Simulation summary

Crystal & Space group & Method & Remark & Heat of formation [eV/atom] & expt. \\
\hline
BaLaAu2Sn2 & P-3m1 & DFT-PBEsol & - & -0.8 & - \\
NaBeSb & P4/nmm, No. 129 & PET-OMat-S+D3(BJ) (machine-learned potential) & - & -0.1 & - \\
AuCuGa2Te2Se2 & C2 & r²SCAN+SOC & - & -0.4 & - \\
As₂STeSe & P2/m, No. 10 & r²SCAN+rVV10 & - & -0.1 & - \\
Y₃Bi₅O₄ & C2, No. 5 & r²SCAN+D3(BJ)-ATM & - & -1.6 & - \\
ordered In₀.₅Al₀.₅Se & C2/m, No. 12 & PET-OMAD-S (machine-learned potential) & - & -0.6 & - \\
Ta₂WAl₉ & Fmmm, No. 69 & DFT-PBEsol & - & -0.3 & - \\
ordered AlP₀.₄As₀.₆ & Cm, No. 8 & SCAN+rVV10 & doubtful: it includes the strain energy of another functional's geometry & -0.6 & - \\
Mg₄RhZn & P4/mmm, No. 123 & DFT (LDA) & - & -0.2 & - \\
ScRhNiCd & F-43m, No. 216 & RPA@r²SCAN & - & -0.5 & - \\
HfNbTi₂C₄ & Pmm2, No. 25 & rev-vdW-DF2 & - & -0.9 & - \\
SnMoSe4 & Cm & rVV10 & - & -0.2 & - \\
Mg2HfTiAg8 & Immm & DFT (LDA) & doubtful: it includes the strain energy of another functional's geometry & -0.1 & - \\
Ag₈InSn₃ & Imm2, No. 44 & SevenNet-0 (machine-learned potential) & - & 0.0 & - \\
ZrTi₃Si₂Ge₂ & Pm, No. 6 & DFT-PBEsol & - & -0.8 & - \\
MgYCu4 & F-43m & hybrid DFT (HSE06) & - & -0.2 & - \\
Cs₂AgTlCl₂F₄ & I4/mmm, No. 139 & r²SCAN+SOC & - & -2.0 & - \\
RhAgCu₂ & Fm-3m, No. 225 & r²SCAN+D3(BJ) & - & 0.1 & - \\
Hg₄CdS₃Se₂ & I4mm, No. 107 & SevenNet-0 (machine-learned potential) & - & -0.1 & - \\
Ti5Cu3 & Im-3m & DFT (LDA) & - & 0.0 & - \\
HfTiP & P-62m & hybrid DFT (HSE06) & - & -1.2 & - \\
AlAsO₄ & I-4, No. 82 & DFT (r2SCAN) & - & -2.2 & AlAsO4 (P3121): formation enthalpy -1431.1 kJ/mol (298.15 K) \\
In₂Bi₂S₅ & P-3m1, No. 164 & r²SCAN+D3(BJ) & - & -0.5 & - \\
Pb₄Hg₂Se₃Te₃ & Cm, No. 8 & DFT-PBEsol & - & -0.3 & - \\
GaRhF₆ & R-3, No. 148 & hybrid DFT (HSE06) & - & -2.3 & - \\
CsRbNa₂ZrTiO₆ & Amm2, No. 38 & DFT (LDA) & doubtful: it includes the strain energy of another functional's geometry & -2.8 & - \\
Sr4SnPbO8 & C2/m & DFT-PBEsol & - & -2.3 & - \\
Hf₂Nb₂N₃ & Imm2, No. 44 & r²SCAN+SOC & - & -1.4 & - \\
SrScAg₅ & I-4m2, No. 119 & r²SCAN+D3(BJ)-ATM & - & -0.2 & - \\
Ti₂MoTe₆ & C2/m, No. 12 & rVV10 & - & -0.4 & - \\
Ba₂NF & R-3m, No. 166 & DFT (r2SCAN) & - & -2.0 & - \\
VMoNi₁₀ & P-1, No. 2 & hybrid DFT (HSE06) & - & 0.1 & - \\